Calculated properties

Within PBEsol+U, nickel metavanadate (Amm2) (remark: doubtful) is found to have a hole effective mass (harmonic mean over directions) of 2.093 m_0.

Within r²SCAN, Cd<sub>2</sub>ZnS<sub>2</sub>Te (Imm2) (remark: doubtful) is found to have a hole effective mass (harmonic mean over directions) of 0.298 m_0.

ScSb<sub>3</sub>Se<sub>4</sub>Te<sub>2</sub> (Pm) was studied in LDA, where its hole effective mass (harmonic mean over directions) equals 0.210 m_0.

Within r²SCAN, Cs2SnBr4I2 (I4/mmm) (remark: doubtful) is found to have a hole effective mass (harmonic mean over directions) of 1.033 m_0.

Within PBEsol+D4, Ba<sub>3</sub>SiS<sub>5</sub> (P-43m) is found to have a hole effective mass (harmonic mean over directions) of 0.889 m_0, a Voigt–Reuss–Hill shear modulus of 15.92 GPa, a Young's modulus (Voigt–Reuss–Hill average) of 42.82 GPa, an elastic stiffness constant C<sub>11</sub> of 62.37 GPa, an elastic stiffness constant C<sub>12</sub> of 37.82 GPa and an elastic stiffness constant C<sub>44</sub> of 18.95 GPa.

Rb3KIn4Sb4H4 (R3m) was studied in PBEsol (remark: doubtful), where its hole effective mass (harmonic mean over directions) equals 0.129 m_0.

PdTl<sub>2</sub>Br<sub>6</sub> (Fm-3m) was studied in mTASK (remark: doubtful), where its hole effective mass (harmonic mean over directions) equals 1.400 m_0.

Within PBEsol, CsK<sub>2</sub>Cl<sub>3</sub> (Immm) (remark: doubtful) is found to have a hole effective mass (harmonic mean over directions) of 1.365 m_0.

SrIn2Ge2O8 (P-3) was studied in HLE17 (remark: doubtful), where its hole effective mass (harmonic mean over directions) equals 8.466 m_0.

lithium sodium carbonate (P6<sub>3</sub>/mmc) was studied in mTASK (remark: doubtful), where its hole effective mass (harmonic mean over directions) equals 1.933 m_0.

Within BLYP, Mg<sub>2</sub>TaN<sub>3</sub> (C2/c) is found to have a hole effective mass (harmonic mean over directions) of 0.637 m_0.

Within r²SCAN+D4, ordered Ba<sub>0.5</sub>Ca<sub>0.5</sub>As (P-6m2) (remark: doubtful: the gap is so narrow that the bands may be inverted) is found to have a hole effective mass (harmonic mean over directions) of 0.682 m_0.

In<sub>2</sub>HfCl<sub>2</sub>Br<sub>4</sub> (C2/m) was studied in r²SCAN, where its hole effective mass (harmonic mean over directions) equals 0.759 m_0.

Within GLLB-SC, a sheet of Ga6Se5S (Cm) (1 layer) (remark: doubtful) is found to have a hole effective mass (harmonic mean over directions) of 2.987 m_0.

Ba<sub>3</sub>PbO<sub>4</sub> (Amm2) was studied in vdW-DF-C09, where its hole effective mass (harmonic mean over directions) equals 0.402 m_0.

A two-dimensional (2D) nanosheet of ordered GaSe<sub>0.75</sub>S<sub>0.25</sub> (C2/m) (2 layers) was studied in rVV10, where its hole effective mass (harmonic mean over directions) equals 1.920 m_0.